SnCSi (Imm2) / r²SCAN+SOC / density of electronic states g(E) within roughly 0.2 eV on either side of the Fermi level: 0.178 states/eV per atom